Computed values

ordered Hg₀.₂₅Zn₀.₇₅S (010) (Cm) (3.9 Å thick layer) was studied in DFT (PBEsol), where its ionization energy equals 6.2 eV. A 2D slab of BiSb₃Se₂Te₄ (Pm) (2L) was studied in DFT-LDA (remark: doubtful), where its ionization energy equals 4.8 eV. Within DFT (PBEsol), the (110) surface of zinc-blende SiGe (F-43m) (13.7 Å film, hydrogen-capped) is found to have an ionization energy of 4.4 eV. Ga₃PAs₂ (010) (Imm2) (17.8 Å thick layer) was studied in DFT (PBEsol), where its ionization energy equals 5.0 eV. Within HSE06@PBE, ordered ZnSe₀.₅Te₀.₅ (112̄0) (R3m) (8.3 Å thick layer) is found to have an ionization energy of 5.9 eV. Within r²SCAN+D3(BJ), a sheet of Hf2SSe2Te (Pm) (2 layers) is found to have an ionization energy of 5.2 eV. Within MS2, SnGeSi₄ (100) (Imm2) (6.0-Å-thick slab passivated with hydrogen) is found to have an ionization energy of 4.9 eV. Within SCAN, the (001) surface of AlTaO4 (P2/c) (4.9 Å film) is found to have an ionization energy of 7.1 eV. Within PBE+D3(BJ), ordered Mg₀.₅Zn₀.₅O (010) (Pmmn) (8.5 Å thick layer) is found to have an ionization energy of 5.2 eV. A 2D slab of BN (P6̄m2) (1-layer) was studied in HSE06 hybrid DFT, where its ionization energy equals 6.6 eV. Within DFT (PBE), ordered Rb₀.₅Na₀.₅LiO (100) (Pmn2₁) (3.4 Å thick layer) is found to have an ionization energy of 2.8 eV. Within HSE06@PBE, the (101) surface of rutile GeO2 (P42/mnm) (4.8 Å film) is found to have an ionization energy of 9.5 eV. A 2D slab of Al₅InTeSe₃S₂ was studied in r²SCAN+D4 (remark: doubtful), where its ionization energy equals 5.8 eV. A sheet of LaOI (P4/nmm) (1 layer) was studied in HSE06@PBE, where its ionization energy equals 7.2 eV. A sheet of Bi3SbSe2Te4 was studied in DFT (PBEsol) (remark: doubtful), where its ionization energy equals 5.7 eV. A 2D slab of ordered In₀.₅Ga₀.₅Se (P3̄m1) (2L) was studied in r²SCAN+D3(BJ), where its ionization energy equals 5.7 eV. ilmenite-type MgTiO₃ (112̄0) (10.1 Å thick layer) was studied in DFT (PBEsol), where its ionization energy equals 6.9 eV. Bi_Ge in a sheet of GeTiO₃ (site fraction 1/6) was studied in DFT (PBEsol) (remark: doubtful), where its ionization energy equals 3.3 eV. A 2D slab of ordered PtS₀.₅Se₁.₅ (Pm) (1-layer) was studied in rev-vdW-DF2 (remark: doubtful), where its ionization energy equals 5.8 eV. Within PBE+D3(BJ), a 2D slab of BiSbSeTe₂ (R3m) (2L) (remark: doubtful) is found to have an ionization energy of 4.8 eV. The (111) surface of C (Fd-3m) (12.3 Å film, hydrogen-capped) was studied in DFT (PBEsol), where its ionization energy equals 3.5 eV. Within DFT (PBEsol), rock-salt GeTe (100) (12.0 Å thick layer) (remark: doubtful: the cells may differ in a second way, such as a distortion that only some of them made, so their differences needn't come from the stated change) is found to have an ionization energy of 4.2 eV. The (010) surface of Ga3AlP2As2 (Cm) (5.9 Å film) was studied in revPBE, where its ionization energy equals 5.2 eV. GeSi₂N₄ (010) (P2₁/m) (4.5 Å thick layer) was studied in DFT (PBE), where its ionization energy equals 5.9 eV. A sheet of 2H-SnS2 (P-3m1) (4 layers) was studied in HSE06@PBE, where its ionization energy equals 7.2 eV. In experiments on SnS2 (P-3m1), the ionisation energy is 6.54 eV. Mg₂ZnO₃ (101̄0) (P3̄m1) (10.4 Å thick layer) was studied in DFT (PBE), where its ionization energy equals 3.8 eV. Bi₂O₂Se (101) (I4/mmm) (11.1 Å thick layer) was studied in r2SCAN meta-GGA, where its ionization energy equals 4.7 eV. As measured, Bi2O2Se (I4/mmm) has an ionisation energy of 5.1 eV (n-type, valence band level). A 2D slab of W₂MoS₄Se₂ (Cm) (2L) was studied in rev-vdW-DF2 (remark: doubtful), where its ionization energy equals 5.6 eV. Within optB88-vdW, a 2D slab of In₄Ga₂TeSe₅ (Cm) (2L) (remark: doubtful) is found to have an ionization energy of 5.8 eV. The (0001) surface of In2S3 (R-3c) (6.0 Å film) was studied in DFT-LDA, where its ionization energy equals 6.2 eV. Within DFT (PBE), ordered Zr₀.₅Ti₀.₅O₂ (001) (P2/c) (10.3 Å thick layer) is found to have an ionization energy of 6.2 eV. Within revPBE, a (010) slab of TiSnO₄ (~10 Å slab cut parallel to the {110} planes of the tetragonal parent structure) is found to have an ionization energy of 7.0 eV.